At the r2SCAN+rVV10 level, a (110)-oriented surface of Mo4N3 (Imm2) shows an electron work function of 4.64 eV.